DFT results

compound	symmetry	functional	r²SCAN bandgap excluding SOC [eV]
CaLaCuTeS2	Cmcm	r2SCAN	1.05
KVOCl4	C2	r2SCAN	1.50
Fr4ICl3	Cmmm	r2SCAN	4.29
Cs2Ac2Ti3O10	I4/mmm	r2SCAN	2.35
Ba5GeBi2	Pnma, #62	r2SCAN	0.72
Na2Mg2AsP	P4mm, #99	r2SCAN	1.96
BaCu2O4	I4_1/a, #88	r2SCAN	1.01
BiAsTeSe2	R3m, #160	r2SCAN	0.49
Rb4TlY3O8	R-3m, #166	r2SCAN	2.06
Rb3NaV2O7	C2/m	r2SCAN	3.85
TiGe2F8	C2/m, #12	r2SCAN	2.78
LiAgF6	R-3, #148	r2SCAN	1.80
BaAgCuSe2	Cmme, #67	r2SCAN	1.23
TlSrRhF6	Imma, #74	r2SCAN	1.38
KBiP2S7	P2_1/c, #14	r2SCAN	2.68
Rb2Ga2Sb2O7	P-3m1	r2SCAN	3.84